Computed values

a shorted capacitor of polar (Pca21) ZrO2 (001) between Ti-ended TiN(111) electrodes, 8 cation planes thick, rock-salt TiN strained to fit the film, abrupt single-domain model, polarization counted from cubic fluorite, with 1/2 N added for each outermost cation at its top interface, polarized toward the top interface by spin-polarized r2SCAN+rVV10 on geometries relaxed without spin (remark: not checked against measurements; includes any change in the interface's reconstruction) -> uncorrected E_form relative to the stoichiometric interface, with the nitrogen chemical potential set by N2 at 0 K -4.15 eV per N added
wurtzite AlN(0001) film sandwiched between Ti-terminated TiN(111) electrodes under short-circuit conditions, 8 cation planes thick, rock-salt TiN strained to fit the film, abrupt single-domain model, with 1 N added for each outermost cation at its top interface, polarized away from the top interface by PBEsol on r2SCAN+rVV10 geometries (remark: not checked against measurements; an electrode reconstructed; includes any change in the interface's reconstruction) -> uncorrected E_form relative to the stoichiometric interface, with the nitrogen chemical potential set by N2 at 0 K -0.28 eV per N added